- monoclinic TiCaGeO5 in C2/c, No. 15, bismuth at the germanium position (Bi_{Ge}), substituted fraction x = 1/4: PBE0 calculated gap between filled and empty levels 2.151 eV, net spin moment of the cell 1 μB, largest spin moment on one atom 0.311 μB
- 2H-barium nickel trioxide, rhenium at the nickel position (Re_{Ni}), substituted fraction x = 1/6: PBEsol calculated gap between filled and empty levels 0.000 eV
- Cd5Hg3Se4Te4 in Pm, As substituting for Te (site 1 of 4), 1 in 8: MS-B86bl calculated gap between filled and empty levels 0.000 eV
- Y4CSn2 in I4/mmm, neutral C vacancy, 35-atom cell: HISS (remark: doubtful: the moment doesn't fit the electron count, so bands are partly filled on this k-mesh) calculated gap between filled and empty levels 0.000 eV, net spin moment of the cell 1 μB, largest spin moment on one atom 0.073 μB
- monoclinic SrMoO4 (strontium molybdate(VI)) in C2/c, No. 15, gold at the molybdenum position (Au_{Mo}), substituted fraction x = 1/4: HSE06 calculated gap between filled and empty levels 1.490 eV, net spin moment of the cell 3 μB, largest spin moment on one atom 0.674 μB
- Sn5S6Se4 in P3m1, neutral Sn vacancy (site 2 of 5), 45-atom cell: r²SCAN calculated gap between filled and empty levels 0.000 eV
- trigonal Zn3S2Se in P31m, No. 157, antimony at the zinc position (Sb_{Zn}) (next to 4 S), Sb doping level: 16.7%: LDA calculated gap between filled and empty levels 0.000 eV
- monoclinic ordered Sn0.125Ge0.75Si0.125 in Pm, No. 6, phosphorus at the silicon position (P_{Si}), P doping level: 25%: AM05 calculated gap between filled and empty levels 0.000 eV
- stannite-type HgCu2GeS4, silicon at the mercury position (Si_{Hg}), substituted fraction x = 1/4: HSE06 calculated gap between filled and empty levels 0.000 eV, largest spin moment on one atom 0.000 μB
- triclinic Bi2Sb4Se4Te5 in P1, No. 1: rVV10 calculated gap between filled and empty levels 0.145 eV
- TaAs2 in C2/m: r²SCAN+D3(BJ)-ATM calculated gap between filled and empty levels 0.000 eV
- orthorhombic Ga2Os in Fddd, No. 70, neutral gallium on the osmium site (Ga_{Os}), 36-atom supercell: PBEsol calculated gap between filled and empty levels 0.000 eV